Computed values

Within RPBE, the (0001) surface of HoAl2Si2 [P-3m1] (slab: large) is found to have a CH$_{3}$ adsorption energy (RPBE) of 0.15 eV.
monoclinic Mg$_{2}$Si$_{2}$AsP$_{3}$ [C2] was studied in r²SCAN+rVV10, where its compression modulus equals 77 GPa.